1. La2Rh3CuAl4 (P-4m2): hybrid DFT (HSE06) density of states within about 0.4 eV of the Fermi energy 0.590 states/eV per atom